First-principles data

Task: estimate the r2SCAN+rVV10 result for MoO2Br2 adsorbed on a full inhibitor layer of acetic acid (bound by AcOH → C2H3O* + O* + ½ H2; 3.9 per nm²), less one molecule per cell, on Mo (110), bare (1.54 nm² cell).
Answer: shortest distance from the molecule's Mo to the surface's Mo 2.83 Å